{"formula": "magnesium aluminate spinel", "case": "point defect C_{Mg}", "xc": "r2SCAN with HSE06 band edges", "remark": "the host's gap may be too narrow", "(2+/0) level relative to the valence band maximum [eV]": 4.50, "(2+/0) level's depth below the conduction band minimum [eV]": 2.68, "(0/-) level relative to the valence band maximum [eV]": 5.22, "(0/-) level's depth below the conduction band minimum [eV]": 1.96, "(-/2-) level relative to the valence band maximum [eV]": 5.67, "(-/2-) level's depth below the conduction band minimum [eV]": 1.51}
{"formula": "N on O's site in amorphous In-Ga-Zn oxide (In:Ga:Zn = 4:2:3)", "case": "at an O site originally bonded to Ga at 1.85 Å, Zn at 1.87 Å, In at 2.14 Å", "xc": "HISS", "remark": "a learned potential made the glass; not checked against measurements, and a related check on crystals missed; one site in one model", "(+/-) level's depth below the conduction band minimum [eV]": 1.02, "(+/-) level relative to the valence band maximum [eV]": 1.95}